Computed values

DFT-r2SCAN predicts that orthorhombic NdMnSi₂ (Cmcm) has a volume of 18.5 Å³/atom.
r2SCAN+rVV10 gives Cu2ICl3 (Pm) an energy above hull of 26 meV/atom, a cohesive energy of 2.90 eV/atom, a density of 4.13 g/cm³ and a formation energy with spin-orbit coupling of -0.618 eV/atom.
DFT-r2SCAN gives orthorhombic Y₃NiB₇ (Cmcm) an absorption of a small sphere in water (400 to 700 nm) of 14 μm²/μm³ and an absorption of a small sphere in water (700 to 1350 nm) of 8.6 μm²/μm³.
DFT-r2SCAN predicts that LiYF4 (I41/a) has an electron density of states mass of 16 m_e, an effective density of conduction states at 300 K of 1.7e+21 per cm³, a distance to the next conduction band of 0.00 eV, a hole mass of 12 m_e, a hole density of states mass of 21 m_e and an effective density of valence states at 300 K of 2.4e+21 per cm³.
DFT-r2SCAN gives monoclinic Sr₅Mg₄ (C2/m) a mean Bader basin volume (Sr) of 29.2 Å³ and a mean Bader basin volume (Mg) of 57.7 Å³.
DFT-r2SCAN predicts that LBO (lithium triborate) has an electron mass (along a) of 0.85 m_e, an electron mass (along c) of 0.93 m_e and an electron mass (along b) of 0.96 m_e.
DFT-r2SCAN predicts that SrAg2GeSe2S2 (C2) has a mean Bader basin volume (Ag) of 21.5 Å³, a mean Bader basin volume (Sr) of 20.2 Å³, a mean Bader basin volume (Ge) of 13.6 Å³, a mean Bader basin volume (Se) of 30.7 Å³ and a mean Bader basin volume (S) of 27.6 Å³.
DFT-r2SCAN predicts that tetragonal HfTiPt₆ (P4/mmm) has a plasma frequency of 1.87 eV, a rms Fermi velocity of 3.64 ×10⁵ m/s, a resistivity times mean free path of 63.5 ×10⁻¹⁶ Ω m², a lowest plasma frequency of 1.86 eV, a highest plasma frequency of 1.88 eV and a resistivity times mean free path along best axis of 62.2 ×10⁻¹⁶ Ω m².
DFT-r2SCAN gives tetragonal Ca₂IrPd₃Sb₄ (P4̄m2) a states at the Fermi level of 0.57 per eV per atom.
r2SCAN+rVV10 predicts that cubic CuAlCr₄Te₈ (F4̄3m) has a mean electron effective mass of 1.20 m_e.
r2SCAN+rVV10 gives monoclinic NaZnAsS₃ (P2₁/m) a nearest neighbours (As–S) of 2.23 Å, a nearest neighbours (Zn–S) of 2.32 Å and a nearest neighbours (Na–S) of 2.78 Å.
DFT-r2SCAN gives NaOsF6 (Fm-3m) a field gradient Vzz (Na) of 0.00 ×10²¹ V/m², a field gradient Vzz (F) of 14.5 ×10²¹ V/m² and a field gradient's asymmetry (F) of 0.00.
DFT-r2SCAN predicts that monoclinic Pr₂Cu₂Cd (C2/m) has an interband ε2 (0.5 eV) of 80, an interband ε2 (0.75 eV) of 59, an interband ε2 (1 eV) of 34, an interband ε2 (1.25 eV) of 28, an interband ε2 (1.5 eV) of 21 and an interband ε2 (2 eV) of 12.
DFT-r2SCAN predicts that the 121Sb Mössbauer spectrum of cubic Sc₁₂Co₆Sb (Im3̄) has an isomer shift against InSb (Sb) of 1.91 mm/s and a quadrupole coupling (Sb) of 0.00 mm/s.
r2SCAN+U predicts that monoclinic KNi₃(PO₄)(P₂O₇) (P2₁/c) has an energy above hull of 0.0 meV/atom and a density of 3.98 g/cm³.
r2SCAN+rVV10 predicts that rhombohedral Ag₂PbMgCl₆ (R3) has a theoretical band gap of 3.46 eV.